Simulation summary

DFT (r2SCAN) predicts that the Mn 2p level in Cu7 Mn1 [Fm-3m, No. 225] (reference: ferromagnetic MnP, in space group 62) has a XPS binding energy referenced to E$_F$ of 638.83 eV, a XPS chemical shift of 0.13 eV, an initial-state CLS of -0.28 eV and a relaxation contribution to the binding energy shift of 0.41 eV.
DFT (r2SCAN) predicts that the Rh 3d core level of Y2Rh12Si7 [P-3] (reference: rhodium, in space group 225) has a XPS binding energy referenced to E$_F$ of 307.13 eV, a XPS chemical shift of -0.07 eV, an initial-state CLS of -0.45 eV and a relaxation contribution to the binding energy shift of 0.37 eV.
DFT (r2SCAN) predicts that the Sn 3d level in ε-Cu$_3$Sn [Pmmn, No. 59] (reference: white tin, in space group 141) has a XPS binding energy referenced to E$_F$ of 485.10 eV, a XPS chemical shift of 0.20 eV, an initial-state CLS of 0.08 eV and a relaxation contribution to the binding energy shift of 0.13 eV.
DFT (r2SCAN) predicts that the Te 3d level in cubic mercury telluride [F-43m, No. 216] (reference: NiTe2, in space group 164) has a XPS binding energy referenced to E$_F$ of 572.34 eV, a XPS chemical shift of -0.28 eV, an initial-state CLS of -0.61 eV and a relaxation contribution to the binding energy shift of 0.33 eV.